Calculated properties

1. H/CoSi(100) adlayer system with atomic H on the mixed Co/Si termination, supercell area of 1.17 nm²: r2SCAN+rVV10//rev-vdW-DF2 (remark: not checked against measurements; lies above a mixture of thinner and denser layers in rev-vdW-DF2; the slab's lower magnetic state isn't used) average formation energy per adsorbate at a coverage of 2.6 nm⁻², relative to gas-phase H₂ -0.28 eV, average formation energy per adsorbate at a coverage of 5.1 nm⁻², relative to gas-phase H₂ -0.30 eV
2. NiCp2 adsorbed on Si(100)-(2×1), with one H on each dimer atom, associative (non-dissociative) adsorption at 0.85 nm⁻²: r2SCAN+rVV10 (remark: at best metastable, as a reacted form is lower in r2SCAN+rVV10) net Bader charge of the adsorbate 0.00 e, adsorption-induced vacuum level shift -0.19 eV, size of the Hirshfeld-partitioned spin moment on the adsorbed species 1.97 μB
3. protonolysis reaction SiCl(CH₃)₃(g) + N₂H₄(g) → Si(CH₃)₃(NHNH₂)(g) + HCl(g): ωB97X-D3(BJ) first reactant's reacting Si–Cl bond length 2.08 angstrom, Mayer bond order in reactant 1 of the Si–Cl bond involved in the reaction 1.09, q_Hirshfeld(Si) in the first reactant 0.39 e, bond distance d(H–N) (reactant 2, reacting bond) 1.02 angstrom, Mayer's bond order for the reacting hydrogen-nitrogen bond in the second-listed reactant 0.99
4. amorphous phase of In-Ga-Zn-O with 1:3:2 cation stoichiometry, Ga atom (bonded to 4 O; 3.98 Å from the defect) at interstitial H (charge -1; as H on metal; nearest metals Ga at 1.5 Å, Zn at 2.5 Å, In at 2.5 Å, Ga at 3.0 Å and Zn at 3.4 Å): LAK on r2SCAN geometries (remark: such values missed their lab check; a learned potential made the glass; usually not the lowest form at this charge) ⁷¹Ga quadrupolar coupling constant C_Q -15.4 MHz
5. ring-C5 adsorbed on Mo(110), ring-C5: a ring of bare carbon atoms: optB88-vdW//rev-vdW-DF2 (remark: the same calculation in rev-vdW-DF2 missed its lab check) formation energy (reference species: CH₄(g), H₂(g)) 7.19 eV
6. amorphous phase of In-Ga-Zn-O with 4:1:1 cation stoichiometry, O atom (bonded to 3 In and 1 Zn; 2.56 Å from the defect) at an O vacancy holding one H (charge -1; as H on metal; the missing O was bonded to 3 In and 1 Ga; nearest metals In at 1.6 Å, In at 1.7 Å, In at 2.5 Å, In at 3.3 Å and In at 3.4 Å): HSE06 on r2SCAN geometries (remark: such values missed their lab check; a learned potential made the glass; it may ionize in a larger cell; metals trap two of the electrons, and in HSE06 such forms are almost never as stable as charge +1) oxygen-17 quadrupolar coupling C_Q -4.40 MHz
7. product complex of the gas-phase silylation WH2Cp2 + SiH4 → WH2(SiH3)Cp + CpH, spin singlet: r2SCAN-D4//ωB97X-D3(BJ) (remark: not checked against measurements; strong spin-orbit coupling is left out) ΔH(298 K) relative to separated reactants -6.7 kJ mol⁻¹
8. c-BN, Si at the B position, defect charge of +1: DFT-r2SCAN (remark: such values missed their lab check) initial-state chemical shift of the N 1s binding energy with respect to the defect-free host, averaged over 4 atoms located 1.7 Å from the center of the defect 0.99 eV
9. gas-phase dissociative ionization e⁻ + SeH(vinyl) → Se(vinyl) + H⁺ + 2 e⁻: B2GP-PLYP-D3(BJ)//ωB97X-D3(BJ) (remark: not checked against measurements) thermodynamic threshold energy at 0 K 16.60 eV
10. CH₃N* dissociation to CH₃* + N* at the (110) surface of tungsten: optB88-vdW//rev-vdW-DF2 (remark: the same calculation in rev-vdW-DF2 missed its lab check) intrinsic activation energy of the surface step, from the adsorbed reactant 1.60 eV
11. hydroxylated monoclinic ZrO2(-111), with 4.5 bridging OH per nm², reaction butanal → C4H7O* + H* (as an enolate), 1.33 nm² cell, gas at 10 Pa: transition-state theory on optB88-vdW//r2SCAN+rVV10 (remark: r2SCAN+rVV10 missed its lab check on sticking probabilities; includes a rearrangement of the surface; with estimated vibrations) base-10 logarithm of the unimolecular rate constant from the adsorbed state in s⁻¹ at 250 °C 6.9
12. aqueous C6H4O7⁴⁻, singlet; ligand, in any protonation state: citrate: ωB97M-V/SMD//B3LYP-D4 with no outer waters HOMO level -7.707 eV, LUMO energy level (E_LUMO, potentially a diffuse state) 1.189 eV, ΔE_solv (continuum model) -2962.8 kJ mol⁻¹, dipole moment about the center of mass 2.55 D